Calculations on a sheet of Bi2Sb2Te3Se3 (-0.8% biaxial strain in its plane) with PBEsol yield an ionisation energy of 5.29 eV.